DFT results

- amorphous Ga$_2$O$_3$ (a-Ga$_2$O$_3$), O atom (bonded to 4 Ga; 3.84 Å from the defect) at interstitial H (charge +1; as a hydroxyl; nearest metals Ga at 2.2 Å, Ga at 2.3 Å, Ga at 2.6 Å, Ga at 2.9 Å and Ga at 2.9 Å): r2SCAN meta-GGA (remark: not checked against measurements; a learned potential made the glass; includes a lasting rearrangement of the glass; without the cell's charged background, about 0.2 eV higher per unit of positive charge; with the core hole its sign may differ) initial-state O 1s binding energy relative to the average for oxygen in the defect-free film -0.67 eV, defect-induced initial-state shift in the O 1s binding energy of the same atom -0.08 eV
- amorphous oxide with a metal composition of In:Ga:Zn = 3:2:1, O atom (bonded to 3 Ga; 3.18 Å from the defect) at interstitial H (charge +1; as a hydroxyl; nearest metals Ga at 2.4 Å, Zn at 2.5 Å, Ga at 3.1 Å, In at 3.2 Å and Zn at 3.7 Å): r2SCAN meta-GGA (remark: not checked against measurements; a learned potential made the glass; without the cell's charged background, about 0.2 eV higher per unit of positive charge; with the core hole its sign may differ) initial-state O 1s binding energy relative to the average for oxygen in the defect-free film 0.28 eV, defect-induced initial-state shift in the O 1s binding energy of the same atom 0.08 eV
- amorphous In-Ga-Zn oxide (In:Ga:Zn = 1:4:1), O atom (bonded to 1 In and 2 Ga; 2.95 Å from the defect) at an O vacancy holding one H (charge -1; as H on metal; the missing O was bonded to 1 In and 2 Ga; nearest metals Ga at 1.5 Å, In at 1.6 Å, Ga at 2.3 Å, Ga at 3.3 Å and Zn at 3.6 Å): r2SCAN meta-GGA (remark: not checked against measurements; a learned potential made the glass; metals trap two of the electrons, and in HSE06 such forms are almost never as stable as charge +1; without the cell's charged background, about 0.2 eV higher per unit of positive charge; with the core hole its sign may differ) initial-state O 1s binding energy relative to the average for oxygen in the defect-free film -0.09 eV, defect-induced initial-state shift in the O 1s binding energy of the same atom -0.32 eV
- amorphous In-Ga-Zn oxide (In:Ga:Zn = 2:1:1), O atom (bonded to 2 In, 1 Ga and 1 Zn; to 2 In and 1 Zn without the defect; 3.57 Å from the defect) at interstitial H (charge +1; as a hydroxyl; nearest metals In at 2.6 Å, In at 2.8 Å, Ga at 2.8 Å, In at 2.9 Å and Ga at 3.1 Å): r2SCAN meta-GGA (remark: not checked against measurements; a learned potential made the glass; without the cell's charged background, about 0.2 eV higher per unit of positive charge; with the core hole its sign may differ) initial-state O 1s binding energy relative to the average for oxygen in the defect-free film 0.04 eV, defect-induced initial-state shift in the O 1s binding energy of the same atom 0.51 eV
- amorphous InGaZnO4 of low density (5.53 g/cm³), O atom (bonded to 1 In, 1 Ga and 1 Zn; 3.96 Å from the defect) at an O vacancy holding one H (charge -1; as H on metal; the missing O was bonded to 1 In and 2 Ga; nearest metals Ga at 1.6 Å, In at 2.1 Å, Ga at 2.5 Å, Zn at 3.4 Å and In at 3.5 Å): r2SCAN meta-GGA (remark: not checked against measurements; a learned potential made the glass; metals trap two of the electrons, and in HSE06 such forms are almost never as stable as charge +1; includes a lasting rearrangement of the glass; without the cell's charged background, about 0.2 eV higher per unit of positive charge; with the core hole its sign may differ) initial-state O 1s binding energy relative to the average for oxygen in the defect-free film -0.38 eV, defect-induced initial-state shift in the O 1s binding energy of the same atom -0.29 eV
- amorphous Ga-Zn oxide (Ga:Zn = 1:5), O atom (bonded to 3 Zn; 3.82 Å from the defect) at an O vacancy holding two H (charge 0; as two H on metals; the missing O was bonded to 2 Ga and 1 Zn; nearest metals Ga at 1.7 Å, Zn at 1.9 Å, Ga at 2.9 Å, Zn at 3.4 Å and Zn at 3.6 Å): r2SCAN meta-GGA (remark: not checked against measurements; a learned potential made the glass; includes a lasting rearrangement of the glass; with the core hole its sign may differ) initial-state O 1s binding energy relative to the average for oxygen in the defect-free film -0.95 eV, defect-induced initial-state shift in the O 1s binding energy of the same atom -0.59 eV
- amorphous In-Ga-Zn oxide (In:Ga:Zn = 1:3:6), O atom (bonded to 1 Ga and 2 Zn; 3.18 Å from the defect) at interstitial H (charge -1; as a hydroxyl; nearest metals Zn at 2.4 Å, Ga at 2.4 Å, Zn at 2.6 Å, Ga at 2.9 Å and Zn at 3.2 Å): r2SCAN meta-GGA (remark: not checked against measurements; a learned potential made the glass; it may ionize in a larger cell; metals trap two of the electrons, and in HSE06 such forms are almost never as stable as charge +1; without the cell's charged background, about 0.2 eV higher per unit of positive charge; with the core hole its sign may differ) initial-state O 1s binding energy relative to the average for oxygen in the defect-free film -0.20 eV, defect-induced initial-state shift in the O 1s binding energy of the same atom -0.25 eV
- amorphous oxide with a metal composition of In:Ga:Zn = 5:1:6, O atom (bonded to 2 In and 1 Zn; 3.57 Å from the defect) at an O vacancy (charge 0; the missing O was bonded to 1 In, 1 Ga and 2 Zn; nearest metals Ga at 1.7 Å, In at 1.8 Å, Zn at 1.9 Å, Zn at 2.8 Å and Zn at 2.9 Å): r2SCAN meta-GGA (remark: not checked against measurements; a learned potential made the glass; with the core hole its sign may differ) initial-state O 1s binding energy relative to the average for oxygen in the defect-free film -0.17 eV, defect-induced initial-state shift in the O 1s binding energy of the same atom -0.08 eV
- amorphous oxide with a metal composition of In:Ga:Zn = 1:3:2, O atom (bonded to 1 Ga and 2 Zn; 3.15 Å from the defect) at interstitial H (charge -1; as a hydroxyl; nearest metals Zn at 2.5 Å, In at 2.7 Å, Ga at 2.8 Å, In at 2.8 Å and In at 3.0 Å): r2SCAN meta-GGA (remark: not checked against measurements; a learned potential made the glass; metals trap two of the electrons, and in HSE06 such forms are almost never as stable as charge +1; includes a lasting rearrangement of the glass; without the cell's charged background, about 0.2 eV higher per unit of positive charge; with the core hole its sign may differ) initial-state O 1s binding energy relative to the average for oxygen in the defect-free film 0.10 eV, defect-induced initial-state shift in the O 1s binding energy of the same atom 0.09 eV
- amorphous In-Ga-O with In:Ga = 1:5, O atom (bonded to 1 In and 2 Ga; 3.27 Å from the defect) at an O vacancy (charge +2; the missing O was bonded to 4 Ga; nearest metals Ga at 2.2 Å, Ga at 2.2 Å, Ga at 2.5 Å, Ga at 2.7 Å and Ga at 3.5 Å): r2SCAN meta-GGA (remark: not checked against measurements; a learned potential made the glass; without the cell's charged background, about 0.2 eV higher per unit of positive charge; with the core hole its sign may differ) initial-state O 1s binding energy relative to the average for oxygen in the defect-free film -0.12 eV, defect-induced initial-state shift in the O 1s binding energy of the same atom 0.15 eV
- amorphous oxide with a metal composition of In:Ga:Zn = 3:1:1, O atom (of a hydroxyl; neighbours Zn at 2.12 Å (which has 4 O), In at 2.20 Å (5 O), In at 2.27 Å (4 O); H at 0.985 Å; 0.99 Å from the defect) at interstitial H (charge -1; as a hydroxyl; nearest metals In at 2.5 Å, Zn at 2.7 Å, In at 2.7 Å, In at 2.8 Å and Zn at 3.1 Å): r2SCAN meta-GGA (remark: not checked against measurements; a learned potential made the glass; it may ionize in a larger cell; metals trap two of the electrons, and in HSE06 such forms are almost never as stable as charge +1; without the cell's charged background, about 0.2 eV higher per unit of positive charge; with the core hole its sign may differ) initial-state O 1s binding energy relative to the average for oxygen in the defect-free film 0.87 eV, defect-induced initial-state shift in the O 1s binding energy of the same atom 1.41 eV
- amorphous Ga-Zn-O with Ga:Zn = 5:1, O atom (bonded to 3 Ga; to 2 Ga and 1 Zn without the defect; 2.62 Å from the defect) at interstitial H (charge -1; as a hydroxyl; nearest metals Ga at 2.5 Å, Ga at 2.6 Å, Ga at 2.6 Å, Ga at 2.7 Å and Ga at 2.8 Å): r2SCAN meta-GGA (remark: not checked against measurements; a learned potential made the glass; metals trap two of the electrons, and in HSE06 such forms are almost never as stable as charge +1; without the cell's charged background, about 0.2 eV higher per unit of positive charge; with the core hole its sign may differ) initial-state O 1s binding energy relative to the average for oxygen in the defect-free film -0.07 eV, defect-induced initial-state shift in the O 1s binding energy of the same atom 0.35 eV